When V3O(PO4)3 (space group P21/m) is calculated with r²SCAN+U, the electron density-of-states effective mass is 12 mₑ, the NC (300 K) is 1e+21 per cm³, the energy separation to the next conduction band of the same spin is 0.00 eV, the energy separation to the opposite-spin conduction band minimum is 0.81 eV, the hole effective mass is 27 mₑ and the hole density-of-states effective mass is 10 mₑ.

When Sc3Pd4Al (space group I4/mmm) is calculated with DFT-r2SCAN, the CIE L* is 68, the CIE 1976 a* coordinate is 14, the colour coordinate b* is 14 and the CIELAB chroma C* is 19.